Calculated properties

Compound	Case	Method	Remark	Long-range migration barrier from the deepest site (charge +2) [eV]
missing oxygen atom in an amorphous InGaZnO₄ network quenched at 270 K/ps	168-atom supercell, sample 6	HISS	a learned potential made the glass; not checked against measurements; the highest saddle's energy is only estimated	1.32